First-principles data

YScPdZn (F-43m, No. 216) | r2SCAN meta-GGA | Y 4d orbital occupancy per atom 2.4 | centroid of the occupied Y 4d PDOS (EF = 0) -2.11 eV | Sc 3d orbital occupancy per atom 1.8 | centroid of the occupied Sc 3d PDOS (EF = 0) -1.78 eV | Pd 4d orbital occupancy per atom 9.3 | centroid of the occupied Pd 4d PDOS (EF = 0) -3.42 eV